Calculated properties

According to HSE06+D3, monoclinic Hf3S4Se6Zr2 (Cm) has a theoretical smallest direct gap of 1.386 eV.
At the DFT-HSE06 level, trigonal HfN4TiZr2 (P3m1) shows a density of states N(E) averaged over approximately EF ± 0.4 eV of 0.221 states/eV per atom.
At the DFT-PBEsol level, triclinic Al6As4BGaN4 (P1) shows a theoretical band gap of 0.00 eV.
At the DFT-PBEsol level, the (001) surface of cubic AlPd4 (P2_13) (13.2 Å film) shows a γ_surf of 1.86 J m-2.